DFT results

Within r2SCAN+rVV10, rutile GeO2 in P42/mnm is found to have a splitting between the lowest and next conduction bands at the conduction band minimum of 4.12 eV, a minimum splitting between the top two valence bands near the VBM of 0.73 eV, a mh* along the lightest direction of 1.21 m₀, a largest principal effective mass of holes of 1.84 m₀, a magnitude of the exchange splitting of the valence band edge of 0.00 eV and an energy separation to the next band at the valence band maximum of 0.82 eV. B3 Ga2 O9 Tl1 in P-62c was studied in r2SCAN+rVV10, where its splitting between the lowest and next conduction bands at the conduction band minimum equals 0.12 eV, its minimum splitting between the top two valence bands near the VBM equals 0.00 eV, its mh* along the lightest direction equals 2.63 m₀, its magnitude of the exchange splitting of the valence band edge equals 0.00 eV and its energy separation to the next band at the valence band maximum equals 0.00 eV.